Simulation summary

PuMgNa2S4 (#10) by r2SCAN -> hole mass (at 10° from a) 1.7 m_e, hole mass (at 10° from the normal to the ab plane) 7.4 m_e, hole mass (along b) 17 m_e
VNp2Cs2Se6 (#12) by r2SCAN+rVV10 -> mean electron effective mass 9.90 electron masses
IrW4Ta5 (#123) by r2SCAN -> mean interband ε2 from 800 to 2500 nm 57
Ti6CN3 (#11) by r2SCAN -> electrons per atom (filled shells, Ti 3d) 2.7, band centre from the Fermi level (filled shells, Ti 3d) -2.45 eV, electrons per atom (filled shells, C 2p) 3.4, band centre from the Fermi level (filled shells, C 2p) -3.47 eV, electrons per atom (filled shells, N 2p) 4.1, band centre from the Fermi level (filled shells, N 2p) -5.23 eV
YZrCu4Si4 (P4/mmm) by r2SCAN -> states at the Fermi level 0.22 per eV per atom
AlPtMn2 (#119) by r2SCAN -> log moment slope with log volume 0.71, hydrostatic bulk modulus 134 GPa
AlIr4La2Ge3 (#115) by r2SCAN -> field gradient Vzz (La) 4.40 ×10²¹ V/m², field gradient's asymmetry (La) 0.06, quadrupole coupling size (La) 21.9 MHz, highest NQR line (La) 4.69 MHz, field gradient Vzz (Al) -0.95 ×10²¹ V/m², field gradient's asymmetry (Al) 0.00
Ru4Sc5La (#123) by r2SCAN -> shear modulus 41.1 GPa, Young's modulus 107 GPa, Poisson ratio 0.30, density 6.64 g/cm³, hydrostatic bulk modulus 89.4 GPa, universal anisotropy index 0.95
Sn13Rh4U3 (#223) by r2SCAN -> nearest neighbours (Rh–Sn) 2.67 Å, nearest neighbours (Sn–Sn) 2.97 Å, nearest neighbours (U–Sn) 3.39 Å
C24H24O2S6 (P-1) by r2SCAN+rVV10 -> shear modulus 4.7 GPa, Young's modulus 12.4 GPa, Poisson ratio 0.33, density 1.52 g/cm³, hydrostatic bulk modulus 10.8 GPa, universal anisotropy index 4.8
CaI2·4H2O (#14) by r2SCAN+rVV10 -> quadrupole coupling size (I) 127 MHz, highest NQR line (I) 37.0 MHz
RhNi2Co2 (#12) by r2SCAN -> nearest neighbours (Co–Co) 2.45 Å, nearest neighbours (Ni–Ni) 2.47 Å, nearest neighbours (Co–Rh) 2.52 Å